| crystal | symmetry | system | functional | remark | result | experiment |
|---|---|---|---|---|---|---|
| Zr$_{3}$IrCu$_{2}$Al$_{3}$ | P$\bar{6}$2m, hexagonal | pressurized to 12 GPa | LAK | - | DOS near E$_{F}$ (about ±0.2 eV) 0.659 states/eV per atom | - |
| Ti$_{2}$CoSi$_{2}$ | P4/mbm, tetragonal | - | PBEsol | - | DOS near E$_{F}$ (about ±0.2 eV) 0.508 states/eV per atom; arithmetic mean of the Voigt and Reuss shear moduli 121.3 GPa; Young's modulus (Voigt–Reuss–Hill average) 297.3 GPa; C$_{11}$ 315.9 GPa; C$_{12}$ 132.3 GPa; C$_{13}$ 109.4 GPa | - |
| MnNi$_{5}$ | P$\bar{6}$2m, hexagonal | - | PBEsol | - | DOS near E$_{F}$ (about ±0.2 eV) 1.427 states/eV per atom; DOS spin polarization near E$_{F}$ -27.90 %; largest atomic spin magnetic moment 2.951 μ_B | - |
| W3Mo3Pt2 | P-4m2 | +1.2% biaxial strain in the (001) plane | LAK | - | DOS near E$_{F}$ (about ±0.2 eV) 0.717 states/eV per atom | - |
| RuZn$_{7}$ | Fm$\bar{3}$m, cubic | uniaxial strain ε = +2% along [001] | LDA | - | DOS near E$_{F}$ (about ±0.2 eV) 0.489 states/eV per atom | - |
| CrFe5Pt | R3m | - | SOGGA11 | - | DOS near E$_{F}$ (about ±0.2 eV) 1.648 states/eV per atom; DOS spin polarization near E$_{F}$ -3.87 %; largest atomic spin magnetic moment 2.478 μ_B | - |
| Y4PAsSb2 | P2/m | - | r2SCAN-L | - | DOS near E$_{F}$ (about ±0.2 eV) 0.119 states/eV per atom | - |
| Mo | Im$\bar{3}$m, cubic | - | PBEsol+SOC | - | DOS near E$_{F}$ (about ±0.2 eV) 0.617 states/eV per atom; average Fermi velocity 7.968 10⁵ m/s | - |
| UCuGa | P$\bar{6}$2m, hexagonal | - | GAM | doubtful: it relaxed to a cell whose proportions differ from the given one's by over 8% | DOS near E$_{F}$ (about ±0.2 eV) 1.585 states/eV per atom; DOS spin polarization near E$_{F}$ 66.14 %; largest atomic spin magnetic moment 2.685 μ_B | - |
| MnFe$_{3}$Co$_{3}$Pt | P4mm, tetragonal | - | HSE06 | not the ground state | DOS near E$_{F}$ (about ±0.2 eV) 0.312 states/eV per atom; DOS spin polarization near E$_{F}$ -35.58 %; largest atomic spin magnetic moment 4.127 μ_B | - |
| Ba2AuAg3Ge4 | P-4m2 | on the lattice of Ba2AuAg3Sn4 | AM05 | - | DOS near E$_{F}$ (about ±0.2 eV) 0.547 states/eV per atom | - |
| MgSnSe2 | P4/mmm | - | r2SCAN | - | DOS near E$_{F}$ (about ±0.2 eV) 0.042 states/eV per atom | - |
| Hf3Pb2 | P4/mbm | - | MS-B86bl | - | DOS near E$_{F}$ (about ±0.2 eV) 0.731 states/eV per atom | - |
| BaRhCoSn2 | P4/nmm | - | r2SCAN | doubtful | DOS near E$_{F}$ (about ±0.2 eV) 0.780 states/eV per atom | - |
| SbSe$_{2}$ | R$\bar{3}$m, rhombohedral | - | rVV10 | doubtful: it relaxed to a cell whose proportions differ from the given one's by over 8% | DOS near E$_{F}$ (about ±0.2 eV) 0.715 states/eV per atom | - |
| CaFe$_{2}$Si$_{2}$ | I4/mmm, tetragonal | - | SOGGA11 | - | DOS near E$_{F}$ (about ±0.2 eV) 0.996 states/eV per atom; DOS spin polarization near E$_{F}$ -36.56 %; largest atomic spin magnetic moment 0.576 μ_B; E$_{MCA}$ (positive: easy axis, negative: easy plane) -0.003 meV per atom; magnetocrystalline anisotropy energy density (positive for an easy axis) -0.030 MJ/m³; μ$_{orb}$ of the most magnetic element 0.015 μ_B | - |
| Ti$_{3}$NbCo$_{2}$ | P4/mmm, tetragonal | - | r2SCAN-L | - | DOS near E$_{F}$ (about ±0.2 eV) 1.022 states/eV per atom | - |
| WCo$_{3}$ | Pm$\bar{3}$n, cubic | NSP calculation | HSE06 | - | DOS near E$_{F}$ (about ±0.2 eV) 0.769 states/eV per atom | - |
| Hf$_{4}$FeCuP$_{2}$ | Pm, monoclinic | uniaxial strain ε = +3% along [001] | HSE06 | - | DOS near E$_{F}$ (about ±0.2 eV) 0.348 states/eV per atom | - |
| Y$_{4}$Au$_{3}$Zn | P4/mmm, tetragonal | (001) in-plane biaxial strain of -3%, no out-of-plane cell relaxation | PBEsol | - | DOS near E$_{F}$ (about ±0.2 eV) 0.664 states/eV per atom; total energy per atom referenced to zero strain 25.73 meV per atom; direction-averaged in-plane stress σ$_{ip}$ (positive for tension) -6.604 GPa | - |
| ZrNbSi$_{2}$Bi$_{2}$ | P4mm, tetragonal | uniaxial ε_[001] = +2.4%, ε$_{⊥}$ = 0 | HSE06 | doubtful | DOS near E$_{F}$ (about ±0.2 eV) 0.242 states/eV per atom | - |
| D03 Fe$_{3}$Al | - | - | vdW-DF-cx | - | DOS near E$_{F}$ (about ±0.2 eV) 0.911 states/eV per atom; average Fermi velocity 2.355 10⁵ m/s; DOS spin polarization near E$_{F}$ -38.59 %; largest atomic spin magnetic moment 2.316 μ_B | ordered moment = 1.46 μB (D03, for Fe, 298 K, A site, neutron diffraction) |
| HfWTi$_{2}$Si$_{4}$ | Pmm2, orthorhombic | pressurized to 3 GPa | PBEsol | - | DOS near E$_{F}$ (about ±0.2 eV) 0.459 states/eV per atom | - |
| ScTa$_{5}$ | Cm, monoclinic | pressurized to 1 GPa | PBEsol | - | DOS near E$_{F}$ (about ±0.2 eV) 1.079 states/eV per atom | - |
| Ga$_{2}$RuIr | Fm$\bar{3}$m, cubic | - | GW (G0W0 from PBE) | - | DOS near E$_{F}$ (about ±0.2 eV) 0.384 states/eV per atom | - |
| Ag$_{6}$ZnGa | P$\bar{6}$m2, hexagonal | pressurized to 3 GPa | PBEsol+SOC | doubtful: the k-mesh, or the interpolation on it, may be too coarse | DOS near E$_{F}$ (about ±0.2 eV) 0.287 states/eV per atom | - |
| Ni$_{4}$Zn$_{3}$ | I4/mmm, tetragonal | - | r2SCAN | - | DOS near E$_{F}$ (about ±0.2 eV) 0.800 states/eV per atom; arithmetic mean of the Voigt and Reuss shear moduli 59.55 GPa; Young's modulus (Voigt–Reuss–Hill average) 158.7 GPa; C$_{11}$ 253.9 GPa; C$_{12}$ 78.84 GPa; C$_{13}$ 142.7 GPa | - |
| Cs$_{2}$La$_{2}$Bi$_{2}$S | I4/mmm, tetragonal | at the lattice parameters of Cs$_{2}$Lu$_{2}$Bi$_{2}$S | SOGGA | - | DOS near E$_{F}$ (about ±0.2 eV) 0.443 states/eV per atom | - |
| shandite-type Rh$_{3}$Pb$_{2}$S$_{2}$ | - | - | TPSS | - | DOS near E$_{F}$ (about ±0.2 eV) 0.542 states/eV per atom | - |
| Pb$_{2}$Se$_{3}$ | R$\bar{3}$c, rhombohedral | - | r2SCAN+rVV10 | - | DOS near E$_{F}$ (about ±0.2 eV) 0.806 states/eV per atom | - |
| AuCuO$_{2}$ | R$\bar{3}$m, rhombohedral | - | AM05+U | - | DOS near E$_{F}$ (about ±0.2 eV) 0.442 states/eV per atom; average Fermi velocity 3.408 10⁵ m/s | - |
| D019 Ni$_{3}$In | - | NSP calculation | OFR2 | - | DOS near E$_{F}$ (about ±0.2 eV) 1.389 states/eV per atom; relative energy E$_{rel}$ (FM-initialized state taken as zero) 6.29 meV per Ni atom | - |